monoclinic hafnia (P21/c), Sn-W pair (Sn_Hf–W_Hf), charge -2, spin 1, about C1 symmetry, nucleus: O with 3 Hf at 2.08 to 2.35 Å and 1 W at 2.21 Å, 2.21 Å from the atom with the most spin
functional: PBEsol on HSE06 geometries
¹⁷O isotropic hyperfine coupling constant: -0.33 MHz
¹⁷O dipolar hyperfine coupling T (A∥ = a_iso + 2T): -2.33 MHz
¹⁷O quadrupolar coupling constant C_Q: -1.89 MHz
spin density integrated over the atom's Voronoi cell: 0.051 electrons